DFT results

Compound, Symmetry, Functional, "Mean linear thermal expansion coefficient at 300 K (full QHA, PBEsol) [×10⁻⁶ K⁻¹]", Proportion of the positive thermal expansion contribution cancelled by negative-Grüneisen phonons at 300 K in PBEsol [%]
Cd2Mg4YbDy, "P-4m2, no. 115", PBEsol, 22.4, 0.00
Sc3TiCo4, Im-3m, PBEsol, 9.1, 0.00
Au3Lu3Sb4, "I-43d, no. 220", PBEsol, 14.4, 0.00
BaSrF4, P4/mmm, PBEsol, 23.5, 0.00
Ru3W, "P63/mmc, no. 194", PBEsol, 6.6, 0.00
TiCoB, Cmcm, PBEsol, 6.5, 1
Be5ZnMg6Si6O24, "P1, no. 1", PBEsol, 2.1, 43
CaC2-type lanthanum carbide, -, PBEsol, 9.7, 1
Mg4B6O12Te, "I-43m, no. 217", PBEsol, 2.7, 27